Calculated properties

With r2SCAN ΔSCF on r2SCAN+rVV10 geometries, we obtain for a surface Pt atom (bonded to 9 Pt, and to C of the adsorbate; 0.1 Å above the adsorbate-free surface's top heavy atom; one of 5 alike) beside the adsorbed product of the step W(CO)5* → W(CO)4* + CO* (earlier: W(CO)6 dissociates at its bond to CO) on pristine platinum (111) substrate (adsorbed at an areal density of 0.94/nm²) (remark: its lab check passed, but had no case like this; the program warned about the relaxation's electronic state; the product may have lower forms) a binding energy of the Pt 4f7/2 photoemission line (zero at the Fermi level, calibrated using one measured line) of 71.21 eV, a Pt 4f7/2 BE shift from the substrate signal of 0.14 eV, an initial-state part of BE(Pt 4f7/2) − BE(substrate Pt 4f7/2) of -0.20 eV and a Pt 4f7/2 XPS shift due to final-state effects, measured from the substrate's own peak of 0.34 eV.